{"compound": "Ga3Ca5", "space_group": "I4/mcm, tetragonal", "method": "r2SCAN", "pressure coefficient of the highest-frequency mode [cm-1/GPa]": 5.6, "Grüneisen parameter of the highest-frequency mode": 0.82, "minimum Grüneisen coefficient of vibrational modes with wavenumbers of at least 50 cm-1": 0.2, "bulk modulus [GPa]": 33}
{"compound": "In2Y6N", "space_group": "Fm-3m, cubic", "method": "r2SCAN", "pressure coefficient of the highest-frequency mode [cm-1/GPa]": 10.2, "Grüneisen parameter of the highest-frequency mode": 1.67, "minimum Grüneisen coefficient of vibrational modes with wavenumbers of at least 50 cm-1": 0.7, "bulk modulus [GPa]": 62}